First-principles data

According to binary-encounter-Bethe (BEB) theory on Hartree-Fock orbitals with an ωB97M-V threshold, gaseous Cl2O (name: dichlorine monoxide) (remark: not checked against measurements) has an electron-impact ionization rate coefficient (Maxwellian electrons, kT = 2 eV) of 1e-16 m³/s, an electron-impact ionization rate coefficient (Maxwellian electrons, kT = 3 eV) of 1e-15 m³/s, an electron-impact ionization rate coefficient (Maxwellian electrons, kT = 5 eV) of 7.9e-15 m³/s and an electron-impact ionization rate coefficient (Maxwellian electrons, kT = 10 eV) of 4.6e-14 m³/s.
According to r2SCAN+rVV10, the 180° wall between polar domains on the (10-10) plane of wurtzite AlN (the zigzag inversion boundary IDB*, at -2% biaxial strain across the polar axis) (remark: not checked against measurements) has a wall energy of 281.2 mJ/m², a barrier for the whole wall to move one step of 662.3 mJ/m², a field that removes the barrier for the whole wall to move at 0 K of 32 MV/cm and a change in polarization across the wall of 289.3 μC/cm².
At the r2SCAN+rVV10//rev-vdW-DF2 level, the TaAl₃(110) surface (I4/mmm, tetragonal) (outer planes as cut: AlTa/Al2/AlTa/Al2 at depths of 0.0/1.4/2.7/4.1 Å, axes: 3.8 × 3.8 × 8.6 Å) (remark: not checked against measurements) shows a work function of 4.36 eV. When TaAl3 (phase not stated) is measured, the work function is 3 eV (1500 K, approximate).
At the HSE06 on r2SCAN+rVV10 geometries level, zinc blende Ga0.75Sc0.25N with Lu on 8.33% of the cation sites (stress-free, one quasi-random Ga32Sc12Lu4N48 cell) (remark: not checked against measurements) shows a highest filled level relative to the wurtzite phase's (aligned at the anions) of -0.18 eV and a lowest empty level relative to the wurtzite phase's (aligned at the anions) of -0.21 eV.